First-principles data

| formula | symmetry | system | functional | remark | energy relative to the R3m order with 33% unlike pairs [meV/atom] |
|---|---|---|---|---|---|
| NaSScTe | R3m, No. 160 | R3m chemical order, 50% hetero-pairs | r²SCANh | doubtful: it includes the strain energy of another functional's geometry | 10.42 |